Simulation summary

According to MS2, orthorhombic SrAlGaSe4 [#40] (remark: doubtful: it includes the strain energy of another functional's geometry) has a ΔE_f of -1.26 eV/atom.

At the HSE level, hexagonal Zr3Ti3Ge2As [#189] (+1% biaxial strain in the (0001) plane) shows an average volume per atom of 17.9 A^3/atom.

According to vdW-DF2, rhombohedral In3AlAs3Sb [#160] (remark: without LO-TO splitting) has a highest phonon wavenumber at q = 0 (without LO–TO splitting) of 268 cm-1.

At the GGA-PBEsol level, monoclinic Fr2MnCdBrCl5 [#8] shows a longitudinal sound speed in the polycrystalline material of 2.111 km/s, a transverse wave speed c_T in a polycrystalline solid of 1.036 km/s and a Debye temperature Θ_D from the average sound velocity of 111.3 K.

At the PET-OMat-S (machine-learned potential) level, orthorhombic TiMoPtAl5 [#25] shows a shear modulus (VRH average) of 80.35 GPa, a modulus of elasticity (Hill average) of 200.7 GPa, a ν_VRH of 0.249, a longitudinal sound speed in the polycrystalline material of 6.131 km/s, a transverse wave speed c_T in a polycrystalline solid of 3.545 km/s and a Debye temperature Θ_D from the average sound velocity of 471.1 K.

According to r2SCAN+D3(BJ), trigonal HfZrTiS6 [#156] has an elastic stiffness constant C13 of 8.55 GPa, an elastic stiffness constant C33 of 39.96 GPa, an elastic stiffness constant C44 of 11.24 GPa and a ν_VRH of 0.215.

At the HISS level, trigonal GaAl3N2As2 [#156] shows an average volume per atom of 15.9 A^3/atom.

According to r2SCAN+rVV10, monoclinic CoAsS4 [#12] has an average volume per atom of 18.1 A^3/atom.

At the r²SCAN level, tetragonal magnesium telluride [#136] (at 2 GPa) (remark: without LO-TO splitting) shows a highest phonon wavenumber at q = 0 (without LO–TO splitting) of 292 cm-1.

According to GGA-PBEsol, tetragonal Fr2NbOF5 [#107] has a shear modulus (VRH average) of 4.73 GPa, a modulus of elasticity (Hill average) of 12.76 GPa, an elastic stiffness constant C11 of 20.59 GPa, an elastic stiffness constant C12 of 11.68 GPa and an elastic stiffness constant C13 of 10.54 GPa.

At the r²SCAN level, rhombohedral HgCd4SeTe4 [#160] (-0.75% biaxial strain in the (0001) plane) shows an average volume per atom of 33.7 A^3/atom.

At the GGA-PBEsol level, rhombohedral CdIn2SiO6 [#146] (+2.25% biaxial strain in the (0001) plane) shows an average volume per atom of 11.7 A^3/atom.